{"compound": "tetragonal SrTiO3", "space_group": "I4/mcm", "system": "Os on Ti's site, charge +3, spin 1/2, about C1 symmetry, nucleus: Sr with 12 O at 2.67 to 2.89 Å, 3.45 Å from the atom with the most spin, mean of 2 alike", "method": "PBEsol on HSE06 geometries", "remark": "some of the distortion may be the host's own", "quadrupole coupling eQVzz/h of ⁸⁷Sr [MHz]": 17.0, "net spin on the atom (in its Voronoi cell) [electrons]": 0.002}